DFT results

At the HSE06 level, the (110) surface of TaWMoSi6 [I4mm] (9.1 Å film) (remark: doubtful: it includes the strain energy of another functional's geometry) shows a surface energy of 2.49 J/m². At the r²SCAN level, Sc substituting for Cr in MgCrO3 [R-3] (1 in 8) shows a density of states within about 0.4 eV of the Fermi level of 0.338 states/eV per atom, a spin polarisation near the Fermi level of 100 %, a net spin moment of the cell of 13 μB and a largest spin moment on one atom of 1.872 μB. According to r²SCAN, Hf3TiAs4 [No. 156] has a lowest optical phonon at the zone centre (negative if imaginary) of 78.95 cm⁻¹. According to r²SCAN, Ga4Al4NP7 [No. 8] has a lattice constant a of 24.76 Å, a lattice constant b of 3.793 Å and a lattice constant c of 6.531 Å.